Simulation summary

1. antipolar Pbca ZrO$_2$ (100) slab in vacuum (6 cation layers), indexed to lattice parameters 10.1, 5.3 and 5.1 Å, peroxo groups on both faces, from 2 added O per 27 Å² cell on each: r2SCAN+rVV10 (remark: not checked against measurements) mean bond length in cation layer 1 (counted from the surface, mean of both faces) 2.117 Å, mean bond length in cation layer 2 (counted from the surface, mean of both faces) 2.148 Å, mean bond length in cation layer 3 (counted from the surface, mean of both faces) 2.149 Å
2. suspended 5-cation-layer-thick membrane cut parallel to the (110) plane of polar orthorhombic HfO$_2$ (Pmn2_1), indexed in a 3.4 × 5.1 × 3.8 Å basis, double-sided HF adsorption, 1 per side per 47 Å² cell: r2SCAN+rVV10 (remark: not checked against measurements) mean bond length in cation layer 1 (counted from the surface, mean of both faces) 2.109 Å, mean bond length in cation layer 2 (counted from the surface, mean of both faces) 2.128 Å, mean bond length in cation layer 3 (counted from the surface, mean of both faces) 2.126 Å
3. substrate-free Hf$_{0.5}$Zr$_{0.5}$O$_2$ film 7 cation layers thick, cut parallel to the (011) plane of the monoclinic P21/c crystal, alternating Hf and Zr planes, bare surfaces: r2SCAN+rVV10 (remark: not checked against measurements) mean bond length in cation layer 1 (counted from the face with the higher vacuum level) 2.055 Å, mean bond length in cation layer 2 (counted from the face with the higher vacuum level) 2.119 Å, mean bond length in cation layer 3 (counted from the face with the higher vacuum level) 2.135 Å, mean bond length in cation layer 4 (counted from the face with the higher vacuum level) 2.137 Å, mean bond length in cation layer 5 (counted from the face with the higher vacuum level) 2.132 Å, mean bond length in cation layer 6 (counted from the face with the higher vacuum level) 2.131 Å
4. unsupported 6-cation-layer slab model of the rutile (P42/mnm) TiO$_2$ (101) surface, under +2% biaxial strain, clean surfaces: r2SCAN+rVV10 (remark: not checked against measurements) mean bond length in cation layer 1 (counted from the surface, mean of both faces) 1.870 Å, mean bond length in cation layer 2 (counted from the surface, mean of both faces) 1.950 Å, mean bond length in cation layer 3 (counted from the surface, mean of both faces) 1.954 Å